Simulation summary

[r2SCAN meta-GGA] B20 MnSi, interchange of one Mn atom and one Si atom, charge: 0: formation energy of a close antisite pair = 2.85 eV
[r2SCAN meta-GGA] δ-FeAl₃Si₂ [Pbcn, No. 60], interchange of one Al atom and one Si atom, charge: 0: formation energy of a close antisite pair = 0.30 eV
[r2SCAN meta-GGA] witherite (BaCO₃), interchange of one C atom and one O atom, charge: 0: formation energy of a close antisite pair = 15.00 eV
[r2SCAN meta-GGA] monoclinic Sr₁₃Al₆Si₈O [C2/m, No. 12], interchange of one Al atom and one Si atom, charge: 0: formation energy of a close antisite pair = 0.30 eV
[r2SCAN meta-GGA] orthorhombic LaScO₃ [Pnma, No. 62], interchange of one La atom and one Sc atom, charge: 0: formation energy of a close antisite pair = 3.28 eV
[r2SCAN meta-GGA] 312 MAX phase Ti₃GeC₂, interchange of one Ge atom and one Ti atom, charge: 0: formation energy of a close antisite pair = 4.86 eV
[r2SCAN meta-GGA] Heusler MgNi2In [Fm-3m], In and Mg on each other's sites, charge: 0: formation energy of a close antisite pair = 0.51 eV
[r2SCAN+U] CaCrF5 [C2/c], Ca and Cr on each other's sites, charge: 0: formation energy of a close antisite pair = 2.35 eV
[r2SCAN+rVV10] MgCd4S5 [I-4], Cd and Mg on each other's sites, charge: 0: formation energy of a close antisite pair = 0.02 eV
[r2SCAN meta-GGA] hexagonal GdInO₃ [P6₃cm, No. 185], interchange of one Gd atom and one In atom, charge: 0: formation energy of a close antisite pair = 1.12 eV
[r2SCAN meta-GGA] BaCu8P4 [I4/m], Ba and Cu on each other's sites, charge: 0 (remark: ends as another defect, in which an exchanged atom lies far from the site that it was given): formation energy of a close antisite pair = 4.08 eV
[r2SCAN+rVV10] hexagonal Na₂Se₂ [P6₃/mmc, No. 194], interchange of one Na atom and one Se atom, charge: 0: formation energy of a close antisite pair = 3.08 eV